Computed values

Compound & Case & Functional & Remark & Diagonal component of the surface stress tensor along the 10.12 Å cell edge (tension positive) [N/m] & in-plane surface stress normal to the 10.12 Å lattice vector (positive = tensile) [N/m] & Magnitude of the surface shear stress along the 10.12 Å cell edge [N/m] \\
\hline
a free-standing (112) film of 8 cation layers cut from tetragonal (P42/nmc) Hf0.5Zr0.5O2 & indexed on a 3.6 × 3.6 × 5.2 Å cell, Hf and Zr in alternate planes, 2×1 cell, bare & r2SCAN+rVV10 & not checked against measurements; it may have no barrier to the lower form; only metastable & -2.30 & 6.21 & 0.01 \\